Simulation summary

r2SCAN+rVV10 shifted to the HSE06 gap predicts that C13H10CrO5S (space group P-1, no. 2) has a long-wavelength limit of the optical refractive index n∞ of 1.94, an ε_inf of 3.76, a refractive index at 589 nm of 2.05, a long-wavelength refractive-index anisotropy of 0.268, a double refraction for 589 nm light of 0.373 and a threshold energy for direct absorption of 1 per micrometer of 2.90 eV.
r2SCAN+rVV10 shifted to the HSE06 gap predicts that CdC4O4·2H2O (space group P2_1/c, no. 14) has a long-wavelength limit of the optical refractive index n∞ of 1.82, an ε_inf of 3.31, a refractive index at 589 nm of 1.88, a long-wavelength refractive-index anisotropy of 0.415, a double refraction for 589 nm light of 0.473 and an Abbe number of 19.
r2SCAN+U+rVV10 shifted to the HSE06 gap gives (NH4)2Fe(C2O4)Cl3·2H2O (space group P2_1/m, no. 11) a long-wavelength limit of the optical refractive index n∞ of 1.64, an ε_inf of 2.68, a refractive index at 589 nm of 1.67, a long-wavelength refractive-index anisotropy of 0.149, a double refraction for 589 nm light of 0.166 and an Abbe number of 22.
r2SCAN+rVV10 shifted to the HSE06 gap gives SrYAgTe3 (space group P21/m) a long-wavelength limit of the optical refractive index n∞ of 2.78, an ε_inf of 7.74, a refractive index at 589 nm of 3.16, a long-wavelength refractive-index anisotropy of 0.045, a double refraction for 589 nm light of 0.078 and a threshold energy for direct absorption of 1 per micrometer of 1.84 eV.
r2SCAN+U+rVV10 shifted to the HSE06 gap gives RbBiNiBr6 (space group P312, no. 149) a long-wavelength limit of the optical refractive index n∞ of 1.96, an ε_inf of 3.85, a refractive index at 589 nm of 2.04, a long-wavelength refractive-index anisotropy of 0.075, a double refraction for 589 nm light of 0.090 and an Abbe number of 17.
r2SCAN+rVV10 shifted to the HSE06 gap gives C12H6F2N2O4Zn (space group Fdd2, no. 43) a long-wavelength limit of the optical refractive index n∞ of 1.71, an ε_inf of 2.94, a refractive index at 589 nm of 1.75, a long-wavelength refractive-index anisotropy of 0.199, a double refraction for 589 nm light of 0.214 and an Abbe number of 29.
r2SCAN+U shifted to the HSE06 gap gives garnet-type Na1.5Li1.5CrF6 a long-wavelength limit of the optical refractive index n∞ of 1.42, an ε_inf of 2.02, a refractive index at 589 nm of 1.43, an Abbe number of 78, a threshold energy for direct absorption of 1 per micrometer of 6.14 eV and a calculated offset of the absorption onset above the band gap of 0.12 eV.
r2SCAN+rVV10 shifted to the HSE06 gap predicts that Nb3SBr6Cl (space group P3m1) has a long-wavelength limit of the optical refractive index n∞ of 2.64, an ε_inf of 6.96, a refractive index at 589 nm of 2.72, a long-wavelength refractive-index anisotropy of 0.358, a double refraction for 589 nm light of 0.668 and a threshold energy for direct absorption of 1 per micrometer of 1.61 eV.